Calculated properties

Compound; Case; Theory; Remark; Adsorption energy penalty vs. the clean surface (positive = weaker binding) [eV]
CH₂OH adsorbed on (0001)-oriented ruthenium after prior adsorption of 1.3 C₅H₅ groups per nm²; 1.59 nm² cell; r²SCAN+rVV10//rev-vdW-DF2; "the same calculation in rev-vdW-DF2 missed its lab check on clean surfaces; the clean surface's cell may differ in width"; 0.07